Simulation summary

compound & space group & case & functional & remark & log₁₀ D (D in m²/s) at 100 °C & log₁₀ D (D in m²/s) at 400 °C & log₁₀ D (D in m²/s) at 800 °C & Arrhenius activation energy E_a of diffusion at 400 °C [eV] & log10 of the diffusion pre-exponential factor D_0 (m²/s) at 400 °C \\
\hline
Pd2Si & P-62m, #189 & B interstitial migration, along the fastest diffusion direction, nearly isotropic & r²SCAN + harmonic transition-state theory & not checked against measurements & -22.9 & -15.5 & -12.2 & 1.21 & -6.4 \\
Ni2Al3 & P-3m1 & F migration by the interstitial mechanism, in the fastest direction, within the (001) plane & PBEsol + harmonic transition-state theory on rescaled r²SCAN geometries and vibrations & not checked against measurements; the barrier within one plane is at rougher settings; one saddle of the network is mostly a move of host atoms, with an assumed prefactor; one hop wasn't confirmed by a DFT saddle, so a barrier may be higher; reaching this path from the most stable site may cost more & -19.0 & -13.7 & -11.2 & 0.89 & -7.1 \\
PtAl2 & Fm-3m, #225 & Br interstitial migration, at the energy minimum Br displaces one Pt atom and sits on its lattice site & r²SCAN + harmonic transition-state theory & not checked against measurements; the lowest interstitial has a host atom off its site, which may take a high barrier to reach; in the undisturbed crystal it would dissolve less, bind to vacancies much more strongly and perhaps move faster; one saddle of the network is mostly a move of host atoms, with an assumed prefactor; reaching this path from the most stable site may cost more & -43.0 & -26.7 & -19.2 & 2.69 & -6.5 \\
HfC & Fm-3m & Cl migration by the interstitial mechanism, at rest Cl takes a site of C and pushes that atom out & RPBE + harmonic transition-state theory on rescaled r²SCAN geometries and vibrations & not checked against measurements; a lower path may have been missed; most of the impurity would be trapped at vacancies, so a measured diffusivity would be lower & -74.5 & -44.9 & -31.2 & 4.91 & -8.1 \\
Nb4N3 & I4/mmm & Cl migration by the interstitial mechanism, on the way Cl takes a site of N and pushes that atom out, in the fastest direction, along [001] & RPBE + harmonic transition-state theory on rescaled r²SCAN geometries and vibrations & not checked against measurements; the small cell strains the saddle, raising its energy; a lower path may have been missed; most of the impurity would be trapped at vacancies, so a measured diffusivity would be lower & -55.2 & -33.1 & -22.8 & 3.68 & -5.5 \\